amorphous SiO2 surface at a coverage of 4.1 OH per nm², C atom (in C4H12N, which has no bond to the surface; bonded to N and 3 C) of reacted tBuNH2 (turned into C4H12N (with H from the slab, with no bond to the surface)), coverage 0.69 per nm²
functional: HSE06 ΔSCF on r2SCAN+rVV10 geometries
remark: not checked against measurements; one small patch, and a learned potential made the glass; the surface is metastable, as it has a lower form; other products may be lower
core-level C 1s binding-energy shift (relative to C bonded to N and 3 C in gaseous tBuNH2): 1.04 eV

oxygen interstitial in low-density a-InGaZnO4 with a density of 5.24 g cm⁻³, at a site where it rests at charge 0 as a peroxide ion, with O bonded to Ga at 1.87 Å, Zn at 2.11 Å, and O bonded to Ga at 1.91 Å, In at 2.54 Å, Fermi level at the conduction band minimum, against ½O2
functional: HSE06 (relaxed in HSE06)
remark: a learned potential made the glass; not checked against measurements, and a related check on crystals missed; one site in one model; a lower form of another sort isn't counted
formation energy (charge -1): 0.49 eV